Calculated properties

| Compound | Space group | Method | Result |
|---|---|---|---|
| LaC2IO6 | C2/c | r²SCAN shifted to the HSE06 gap | refractive index extrapolated to infinite wavelength 1.84; ε∞ 3.40; refractive index n (λ = 589 nm) 1.88; Δn(λ → ∞) 0.316; optical birefringence at 589 nm 0.354; Vd 30 |
| La2Ir4AuGe3 | P-4m2 | r²SCAN | formation enthalpy -0.72 eV per atom |